Compound & Space group & System & Functional & Result \\
\hline
Hf1 Nb1 O4 & P$\bar{4}$m2 & -2% biaxial strain in the (001) plane & PET-MAD-S 1.6 (machine-learned potential) & average volume per atom 10 Å³/atom \\
GePbC$_{2}$ & P-6m2 & - & rev-vdW-DF2 & wavenumber of the lowest-lying optical phonon at the Brillouin zone centre (negative if imaginary) -274.5 1/cm \\